compound & case & theory & remark & result \\
\hline
second transition state in the aqueous cleavage of the Si-O bond of SiF3-OSi(CH3)3 (a cluster model of a silylated oxide or low-k film) by water & 3 further explicit waters, in pure water, associative path; at this point: H transfer & ωB97M-V/SMD//B3LYP-D4 & - & Wiberg bond index of the Si–O bond to the leaving group 0.72; intrinsic atomic orbital partial charge on the central silicon atom 2.01 e; q$_{IAO}$(leaving O) -1.01 e \\
180-degree domain wall lying in (100) in ferroelectric Pca21 Hf$_{0.5}$Zr$_{0.5}$O$_2$ & with the tetragonal pattern reversed and the polar layers in register, cations ordered in planes that alternate along c, at -1% biaxial strain across the polar axis & r2SCAN meta-GGA & not checked against measurements; the functionals may have ended in unlike forms of the wall & wall energy 228.4 mJ/m² \\
monoclinic HfO$_2$ & Fe interstitial ($\mathrm{Fe_{i}}$), net spin 4 μB at charge +2 and 3 μB at charge +1 & r2SCAN meta-GGA & the spin is unsure; a lower electronic state was found; the host also self-traps holes; such barriers missed their lab check, and real ones can be far lower & classical thermal barrier for hole capture from the 1D configuration-coordinate model, starting charge state +1 0.81 eV; Marcus barrier for hole capture in charge state +1 0.82 eV \\
β-Si$_3$N$_4$ (0001) surface without adsorbates & C atom (bonded to H, 2 C and Hf) of intact adsorbed HfCp(NMe2)3, coverage 0.67 per nm² & PBEsol ΔSCF on r²SCAN+rVV10 geometries & its lab check passed, but had no case like this; the surface is metastable, as it has a lower form; partly dissociated, with a bond stretched by over 18%; at best metastable, as a reacted form is lower; less sure, as electrons probably drifted into a level that the hole pulls down & BE(C 1s) relative to E$_{vac}$ of the surface prior to adsorption (single-line experimental calibration) 289.89 eV \\
antipolar orthorhombic (Pbca) Hf0.25Zr0.75O2 with Ca on 3.12% of the cation sites and compensating vacancies on 1.56% of the O sites & stress-free, one quasi-random Zr24Hf7CaO63 cell & r²SCAN+rVV10 & not checked against measurements & energy difference from the polar Pca2_1 phase, E − E(Pca2_1) -13.6 meV per formula unit \\
Si & Al-N pair ($\mathrm{Al_{Si}}$–$\mathrm{N_{Si}}$), net spin 0 μB at charge 0 and 1 μB at charge -1 & HISS & one vibration describes it poorly; such barriers missed their lab check, and real ones can be far lower & classical electron trapping barrier from configuration-coordinate potential energy curves, defect charge 0 before capture 0.17 eV \\
diffusion of the interstitial N along the Σ3 (112)[1-10] symmetric tilt grain boundary in L12 Al3Sc & - & RPBE & not checked against measurements & segregation energy of the defect from the Al$_3$Sc lattice interior (negative = trapped at the boundary) -0.84 eV \\
SiHCl$_3$ adsorbed on F-precovered (16.3 nm⁻²) Si-terminated NbSi$_2$(10$\bar{1}$2) & 1.53 nm² cell & r²SCAN+rVV10//rev-vdW-DF2 & the same calculation in rev-vdW-DF2 missed its lab check on clean surfaces; the surface itself rearranges; the layer has a lower arrangement that the search missed; may include a further rebuilding of the surface & energy of adsorption (negative = exothermic) -0.34 eV \\